formula; space group; case; method; calculated band gap [eV]; experiment
tetragonal Ta8Mo(101) surface; I4/mmm; slab thickness = 12.3 Å; HSE06; 0.00; -
SiC; Amm2; (010) surface, 6.3 Å film; vdW-DF3-opt2; 0.00; bulk SiC (phase not stated): band gap = 3.26 eV
tetragonal MnCoSn4(100) surface; I422; slab thickness = 6.4 Å; HSE06; 0.00; -
Ti5Te; Cmmm; (100) surface, 6.0 Å film; HSE03; 0.00; -